Computed values

Pt2SSe3 (space group P-1) by vdW-DF-cx → mean density of states in a window of roughly ±0.4 eV centred on EF 0.208 states/eV per atom, ΔE vs. P21/m order 2.957 meV per atom
beta′-NbRu, +2.4% uniaxial strain along [110], other dimensions held by DFT-PBE → mean density of states in a window of roughly ±0.2 eV centred on EF 1.238 states/eV per atom, average band velocity magnitude at EF 4.301 10⁵ m/s, uniaxial stress (+ tensile, − compressive) 6.909 GPa
BaSc₂SnO₆ (space group R32, #155), at 12 GPa by DFT-r2SCAN → theoretical Eg (direct) 1.809 eV
lanthanum copper oxysulfide (space group P4/nmm, #129), -3% uniaxial strain along [110] by DFT-PBEsol → strain energy 6.138 meV per atom, uniaxial stress (+ tensile, − compressive) -4.019 GPa